Calculated properties

crystal	symmetry	functional	cell volume per atom [Å^3/atom]
Rb2MnAs2	Ibam	DFT (r2SCAN)	33.1
CaNp2O6	C2/c	DFT (r2SCAN)	13.0
RbPt4P	P3m1	DFT (r2SCAN)	27.5
RbZn₄SbAs₂	#123	DFT (r2SCAN)	23.8